DFT results

Calculations on a vacuum-separated Hf0.5Zr0.5O2 (100) slab containing 6 cation planes and constructed from the non-centrosymmetric orthorhombic structure (space group Pca2_1) (polar c axis, alternate Hf and Zr layers, 1 × 2 in-plane cell, bare surfaces, 2 Lu-for-Hf substitution and 1 O vacancy per 51 Å² cell, dopants in the next-to-outermost cation plane at the face that had the lower vacuum level before doping) with LDA on r²SCAN+rVV10 geometries (remark: the same calculation in r2SCAN+rVV10 missed its lab check; the doped film is only metastable; includes a rearrangement of a face with the dopants in the middle) yield a segregation energy of Lu from the film's middle, negative if favorable of -0.120 eV per Lu.